La4CuPtO8 (Cmmm, orthorhombic) | revTPSS (remark: doubtful) | density of states N(E) averaged over approximately E_F ± 0.4 eV 0.318 states/eV per atom | maximum local spin moment 0.000 Bohr magnetons
D022 TaAl3 (I4/mmm), Ti substituting for Ta, 1 in 9 | DFT-PBEsol | density of states N(E) averaged over approximately E_F ± 0.4 eV 0.212 states/eV per atom
ordered In0.5Ga0.5As0.5Sb0.5 (P3m1, trigonal), P-for-As substitution, 1 of 9 replaced | DFT (LDA) | density of states N(E) averaged over approximately E_F ± 0.4 eV 0.147 states/eV per atom
TiAl2 (Cmmm, orthorhombic), neutral Al vacancy (site 1 of 3), supercell of 36 atoms | DFT-PBE | density of states N(E) averaged over approximately E_F ± 0.4 eV 0.546 states/eV per atom
ThNi2B2C (I4/mmm, tetragonal) | DFT (r2SCAN) | density of states N(E) averaged over approximately E_F ± 0.4 eV 0.496 states/eV per atom
face-centered cubic Pd | DFT (LDA) (remark: doubtful) | density of states N(E) averaged over approximately E_F ± 0.4 eV 1.615 states/eV per atom
VNbO4 (Imm2), F substituting for O (next to 1 Nb and 2 V), 25% F | LAK (remark: doubtful: the average over energy may be far from the value at the Fermi level itself, and can even change the other way) | density of states N(E) averaged over approximately E_F ± 0.4 eV 0.094 states/eV per atom | spin polarization near E_F 52.80 %
MnAl12 (Im-3, cubic), Ge-for-Al substitution, 1 of 24 replaced | DFT (r2SCAN) | density of states N(E) averaged over approximately E_F ± 0.4 eV 0.280 states/eV per atom
Si3C (P3m1, trigonal), B-for-C substitution, 1 of 9 replaced | DFT-PBE | density of states N(E) averaged over approximately E_F ± 0.4 eV 0.154 states/eV per atom
Ir2PtCu2Al3 (Cmm2, orthorhombic), Mn-for-Pt substitution, 1 of 4 replaced | DFT-PBE | density of states N(E) averaged over approximately E_F ± 0.4 eV 0.413 states/eV per atom | spin polarization near E_F -2.33 % | M_tot per cell 3.694 Bohr magnetons | maximum local spin moment 3.315 Bohr magnetons
TaMoN2 (P-3m1, trigonal), vanadium-for-Mo substitution (site 1 of 2), 1 of 8 replaced | vdW-DF-cx | density of states N(E) averaged over approximately E_F ± 0.4 eV 0.421 states/eV per atom
Ru3Pt (Pmm2, orthorhombic), Zn-for-Pt substitution, 25% Zn substitution | DFT-PBEsol | density of states N(E) averaged over approximately E_F ± 0.4 eV 0.998 states/eV per atom
TiSi (Cmmm), neutral Si-on-Ti antisite, 32-atom cell | RPBE | density of states N(E) averaged over approximately E_F ± 0.4 eV 0.634 states/eV per atom
LiC6 (P6/mmm), B substituting for C, 5.56% B | PBE+D3(BJ) | density of states N(E) averaged over approximately E_F ± 0.4 eV 0.145 states/eV per atom
NbS2, neutral S vacancy in a sheet, supercell of 36 atoms | DFT (r2SCAN) (remark: doubtful) | density of states N(E) averaged over approximately E_F ± 0.4 eV 0.514 states/eV per atom
Ni3Zn2Al (P4/mmm, tetragonal) | DFT (LDA) | density of states N(E) averaged over approximately E_F ± 0.4 eV 0.467 states/eV per atom
B20 NiSi, Bi-for-Si substitution, 6.25% Bi substitution | rev-vdW-DF2 | density of states N(E) averaged over approximately E_F ± 0.4 eV 0.356 states/eV per atom
ZnAl2 (P-3m1), under -3% of biaxial strain in the (0001) plane ({111} on the underlying cubic axes) | DFT-PBE | density of states N(E) averaged over approximately E_F ± 0.4 eV 0.357 states/eV per atom
HfCoNiSi2 (C2/m, monoclinic) | DFT-PBEsol | density of states N(E) averaged over approximately E_F ± 0.4 eV 0.640 states/eV per atom
Pt2S2SeTe (Pm), I substituting for Te, 1 in 4 | optB88-vdW | density of states N(E) averaged over approximately E_F ± 0.4 eV 0.291 states/eV per atom
TaW2 (Fmmm, orthorhombic), neutral W vacancy, biaxially strained by -1.2% in the (001) plane ({110} in cubic notation), cell of 36 atoms | DFT-PBE | density of states N(E) averaged over approximately E_F ± 0.4 eV 0.596 states/eV per atom
D019 NbCo3, vanadium-for-Nb substitution, 25% V substitution | WC (remark: doubtful) | density of states N(E) averaged over approximately E_F ± 0.4 eV 1.165 states/eV per atom
ordered Sn0.125Ge0.625Si0.25 (R3m, rhombohedral) | TPSS | density of states N(E) averaged over approximately E_F ± 0.4 eV 0.075 states/eV per atom
Ta9FeCoS6 (P-6) | DFT (r2SCAN) (remark: doubtful) | density of states N(E) averaged over approximately E_F ± 0.4 eV 0.489 states/eV per atom
Zn2Al3 (P-1, triclinic) | DFT (r2SCAN) | density of states N(E) averaged over approximately E_F ± 0.4 eV 0.328 states/eV per atom
CuO (P4_2/mmc, tetragonal) | DFT (LDA) | density of states N(E) averaged over approximately E_F ± 0.4 eV 0.553 states/eV per atom
CdSnTe3 (R3m, rhombohedral), Sb-for-Sn substitution, 25% Sb substitution | DFT (r2SCAN) | density of states N(E) averaged over approximately E_F ± 0.4 eV 0.531 states/eV per atom
WTaS3Se (P3m1, trigonal) | r2SCAN+D3(BJ)-ATM+SOC | density of states N(E) averaged over approximately E_F ± 0.4 eV 0.316 states/eV per atom
TaNbC (P3m1, trigonal) | PW91 | density of states N(E) averaged over approximately E_F ± 0.4 eV 0.378 states/eV per atom
TiPtSeS2Te, isolated sheet | DFT (r2SCAN) (remark: doubtful) | density of states N(E) averaged over approximately E_F ± 0.4 eV 0.213 states/eV per atom
ordered SnSi1.5Ge0.5C2 (P3m1, trigonal), neutral Si vacancy (next to 4 C), supercell of 40 atoms | DFT (r2SCAN) | density of states N(E) averaged over approximately E_F ± 0.4 eV 0.125 states/eV per atom
Nb3MoCN2 (I4mm, tetragonal) | DFT-PBEsol | density of states N(E) averaged over approximately E_F ± 0.4 eV 0.516 states/eV per atom